Task: estimate the r²SCAN result for Cr2 In1 Ni1 (P4mm).
Answer: largest site-resolved magnetic moment 2.92 Bohr magnetons, spontaneous magnetization 0.00 T and magnitude of the spin polarisation P at the Fermi energy 0.00 %